Calculated properties

crystal, space group, system, method, remark, result, experimental value
tetragonal Mg2HgZnSe4, "I-42m, no. 121", -, PET-MAD-S 1.6+D3(BJ) (machine-learned potential), -, lowest optical phonon at the zone centre (negative if imaginary) 39.13 cm⁻¹, -
tetragonal MgAg2SnTe4, "I-4, no. 82", uniaxial [100] strain of -2.4%, MACE-MPA-0 (machine-learned potential), -, lowest optical phonon at the zone centre (negative if imaginary) 30.46 cm⁻¹, -
tetragonal La3FeSb, "P4mm, no. 99", -, optB88-vdW, without LO-TO splitting, highest zone-center phonon frequency 129 cm⁻¹, -
cubic GaSb, -, ε_biax = +2% in the (001) plane, PET-OMat-S (machine-learned potential), -, "energy relative to the unstrained cell 5.348 meV/atom; mean in-plane stress, positive in tension 1.357 GPa", -
monoclinic Ta3RuCN3, "Pm, no. 6", -, DFT-HSE06, -, density of states within about 0.2 eV of the Fermi level 0.039 states/eV per atom, -
Mo4N3, R-3m, -, DFT-HSE06, -, formation energy -0.04 eV per atom, -
monoclinic HgZn3S4, "Cm, no. 8", at p = 1.5 GPa, DFT-PBEsol, without LO-TO splitting, highest zone-center phonon frequency 341 cm⁻¹, -
zinc-blende ZnS, "F-43m, no. 216", uniaxial [110] strain of +2%, DFT-r2SCAN, -, density 4.108 g/cm³; mean distance to the nearest neighbour 2.334 Å; shortest distance from S to its first shell of neighbours 2.334 Å; longest distance from S to its first shell of neighbours 2.344 Å; mean transverse strain -0.593 %, "unstrained ZnS (zinc blende, F-43m): density = 4.1 g/cm³ (average for mineral)"
rhombohedral CdIn2SiO6, "R3, no. 146", -, DFT-PBEsol, -, shear modulus (Hill average) 61.39 GPa; Young's modulus (Hill average) 164.1 GPa; elastic constant C11 306.2 GPa; elastic constant C12 163.6 GPa; elastic constant C13 97.32 GPa, -
rhombohedral MgCd6Se5Te2, "R3m, no. 160", -, DFT-r2SCAN, -, hole mass (harmonic mean over directions) 0.338 m_e, -
monoclinic CdZn3W4O16, "P2, no. 3", -, DFT-PBEsol, -, elastic Debye temperature 362.0 K, -
RbNaMgO2, C2/c, +1.5% biaxial strain in the (001) plane, r²SCAN+D3(BJ), -, volume 15.8 Å³ per atom, -
rhombohedral Ti4Rh, "R-3m, no. 166", -, DFT-PBEsol, doubtful, Drude plasma energy (along c) 3.116 eV, -
trigonal MgCa2F6, "P-31m, no. 162", -, PET-MAD-S 1.6+D3(BJ) (machine-learned potential), -, lowest optical phonon at the zone centre (negative if imaginary) -93.19 cm⁻¹, -
orthorhombic ScAu4In, "Cmmm, no. 65", constrained to the YAu4In lattice, HSE03, -, theoretical band gap 0.00 eV, -
cubic SnNiSb, "F-43m, no. 216", -, RPA@r²SCAN, -, formation energy -0.10 eV per atom, -
trigonal GaAlP2, "P3m1, no. 156", "+2.4% shear, axes [1-100] and [0001]", PET-OMAD-S (machine-learned potential), -, mean lattice thermal conductivity at 300 K 42.08 W/(m K); lattice thermal conductivity across the c axis at 300 K 45.60 W/(m K); lattice thermal conductivity along the c axis at 300 K 35.06 W/(m K); mean lattice thermal conductivity at 300 K with a single isotope of each element 43.02 W/(m K), -
rhombohedral Ag8TeF6, "R-3, no. 148", -, SevenNet-0 (machine-learned potential), -, bulk modulus 55 GPa, -
Ru2Cu2Zn3Cd, Fmmm, -, SevenNet-0 (machine-learned potential), -, volume 14.2 Å³ per atom, -
NaCl-type InAs, -, "-4.5% strain along [110], no Poisson relaxation", r²SCAN+D3(BJ), doubtful, energy relative to the unstrained cell 21.33 meV/atom, -
MgZnHfTiN4, P2/m, -, DFT-PBEsol, -, shear modulus (Hill average) 117.4 GPa; Young's modulus (Hill average) 296.5 GPa; highest zone-centre vibration of the computed cell 686.0 cm⁻¹; Poisson's ratio (Hill average) 0.263; longitudinal speed of sound in a polycrystal 6.997 km/s; transverse speed of sound in a polycrystal 3.970 km/s, -
tetragonal Fe2Co, "I4/mmm, no. 139", at p = 8 GPa, MACE-MPA-0 (machine-learned potential), without LO-TO splitting, highest zone-center phonon frequency 286 cm⁻¹, -
CoCuAu8, Cmmm, -, EAM (force field), not the ground state; without LO-TO splitting, highest zone-center phonon frequency 192 cm⁻¹, -
Pb3Sn2SeTe4, I4mm, -, DFT-HSE06, -, formation energy -0.40 eV per atom, -